Calculated properties

Task: estimate the WC result for V2MoGe2Si4 (C2) (at 6 GPa).
Answer: average DOS within approximately ±0.2 eV of the Fermi level 0.484 states/eV per atom

Task: estimate the HSE06 result for Fe3Co3Ni2 (Fmmm).
Answer: average DOS within approximately ±0.2 eV of the Fermi level 0.372 states/eV per atom, DOS spin polarization near E<sub>F</sub> -35.84 % and maximum local spin moment 3.203 μB